1. GeSi5N8 [Pm], +2.25% shear strain between [001] and [010]: PBE0@PBE calculated band gap 6.17 eV